Calculated properties

Task: estimate the rVV10 result for a (001)-oriented surface of ThPd (No. 62) (film thickness 14.5 Å).
Answer: DOS near EF (about ±0.2 eV) 1.005 states/eV per atom

Q: What does DFT-PBEsol give for WGe₂ (No. 139)?
A: The DOS near EF (about ±0.4 eV) is 0.272 states/eV per atom.

Task: estimate the DFT-PBE result for a (110)-oriented surface of bcc In (film thickness 7.9 Å).
Answer: work function φ 3.9 eV
In experiments on In (phase not stated), the work function is 4.12 eV (polycrystal or average over low-index faces).

Task: estimate the DFT-r2SCAN result for a (001)-oriented surface of rocksalt MgO (film thickness 8.4 Å).
Answer: electron affinity χ 1.2 eV
Experimentally, MgO (Fm-3m) has an electron affinity of 0.85 eV.